hydroxylated tetragonal SrTiO3(001), SrO-ended, with 3.3 OH that bridge two Sr and 3.3 lattice OH per nm² / HSE06 ΔSCF on r2SCAN+rVV10 geometries (remark: its lab check passed, but had no case like this; the real surface's full reconstruction is left out; the surface is metastable, as it has a lower form; its calibration, in a metal, may not carry over) / core-level Sr 3d5/2 binding energy (interior line, about 5 Å deep, from the vacuum level, calibrated to one measured line): 136.19 eV / core-level Ti 2p3/2 binding energy (interior line, about 5 Å deep, from the vacuum level, calibrated to one measured line): 460.65 eV